Computed values

Hf2Mo3Cr [R-3m, #166]; r²SCAN; elastic stiffness constant C11: 308 GPa; elastic stiffness constant C12: 167 GPa; elastic stiffness constant C13: 131 GPa; elastic stiffness constant C33: 215 GPa; elastic stiffness constant C44: 57.1 GPa; elastic stiffness constant C14: 3.0 GPa
MnAlO(PO4) [P21/c, #14]; r2SCAN+U; elastic stiffness constant C11: 150 GPa; elastic stiffness constant C12: 55.5 GPa; elastic stiffness constant C13: 59.9 GPa; elastic stiffness constant C22: 141 GPa; elastic stiffness constant C23: 49.1 GPa; elastic stiffness constant C33: 125 GPa